[r2SCAN] Zn₂Mn₂N (P4/mmm, No. 123), using the Mn₂Cu₂N cell parameters: magnetic moment = 1.25 μB/atom
[LDA] Ta2AlC MAX phase (P63/mmc) (remark: doubtful: it includes the strain energy of another functional's geometry): formation energy = -0.59 eV/atom
[SOGGA] NaKRbSb (P6₃mc, No. 186): lowest zone-center optical phonon frequency (negative if imaginary) = 37.46 cm⁻¹
[r2SCAN] Zn₆Fe (Fm-3m, No. 225), (111) plane strained biaxially by +2%: magnetic moment = 0.22 μB/atom
[HSE06+D3(BJ)] Si₂H₇N₃O₂ (P-1, No. 2): electron effective mass = 2.45 m_e
[BLYP] Ti₂HfB₄ (Immm, No. 71): density of electronic states g(E) within roughly 0.2 eV on either side of the Fermi level = 0.336 states/eV per atom
[r2SCAN] Mg3IrO6 (R-3), +2% biaxial strain in the (0001) plane, other dimensions held: density of electronic states g(E) within roughly 0.4 eV on either side of the Fermi level = 0.635 states/eV per atom, energy difference ΔE with respect to the unstrained lattice = 8.592 meV per atom, half-trace of the in-plane stress tensor (compression negative) = 6.512 GPa
[HSE06] FeAsO₄ (I4₁/a, No. 88), pressure: 6 GPa: magnetic moment = 0.83 μB/atom
[r2SCAN] CdHg₂Te₃ (I4/mmm, No. 139): formation energy = -0.17 eV/atom
[SCAN] LiHfPd2 (Fm-3m): average volume per atom = 15.6 Å³ per atom
[PBEsol] NiSrGe₂ (Cmcm, No. 63), (010) plane strained biaxially by +2.4%: average volume per atom = 19.8 Å³ per atom
[HSE06] Al₅GaN₅Sb (P3m1, No. 156), (0001) plane strained biaxially by +2.25%: density of electronic states g(E) within roughly 0.4 eV on either side of the Fermi level = 0.076 states/eV per atom
[LDA] ZnGeAs₂ (Ama2, No. 40) (remark: doubtful: it includes the strain energy of another functional's geometry): E − E(I-42d ordering) = 32.69 meV per atom
[PBEsol] Ba3ScFe2O9 (P-3m1): density of electronic states g(E) within roughly 0.4 eV on either side of the Fermi level = 0.272 states/eV per atom, degree of spin polarisation around EF = 2.75 %, highest spin magnetic moment among all atomic sites = 2.466 Bohr magnetons
[LDA] GaPt₂Fe (P4/mmm, No. 123): compression modulus = 237 GPa
[PBEsol] Hg₄Cd₂S₃Se₃ (P3m1, No. 156), under biaxial strain of +3.6% in the (0001) plane, other dimensions fixed: energy difference ΔE with respect to the unstrained lattice = 25.10 meV per atom, half-trace of the in-plane stress tensor (compression negative) = 3.846 GPa
[r2SCAN] Ni₆TiSi (P4/mmm, No. 123): theoretical bandgap = 0.00 eV
[PET-MAD-S 1.6 (machine-learned potential)] Ni3C (P6322), +2.25% biaxial strain in the (10-10) plane: energy difference ΔE with respect to the unstrained lattice = 8.288 meV per atom, half-trace of the in-plane stress tensor (compression negative) = 6.212 GPa
[PBEsol] Ga₃Y (Pm-3m, No. 221), (001) plane strained biaxially by -1%: lowest zone-center optical phonon frequency (negative if imaginary) = 89.25 cm⁻¹
[TASK] Pd₉Cr₂Zr (P4/mmm, No. 123): magnetic moment = 0.58 μB/atom
[PBEsol] PtV2Ge4 (R-3m), on the lattice of PtNi2Ge4: magnetic moment = 0.50 μB/atom
[r2SCAN] Pb₂Mg₅SrO (Cm, No. 8): formation energy = -0.67 eV/atom
[r2SCAN] CoGe2 (P42/mnm), +3% biaxial strain in the (001) plane: average volume per atom = 17.0 Å³ per atom
[HSEsol] Pt₂SnTiS₈ (C2/m, No. 12): theoretical bandgap = 1.13 eV